La2NiAu2 in C2/m, (010) slab, slab thickness = 8.0 Å / AM05 / work function: 2.6 eV